Calculated properties

1. rhombohedral YOF [R-3m], Rh on Y's site: DD-RSH-CAM (remark: this charge state isn't settled) nearest-neighbour Rh–O distance, charge state +4 1.86 Å, displacement of Rh from the lattice site in charge state +4 0.61 Å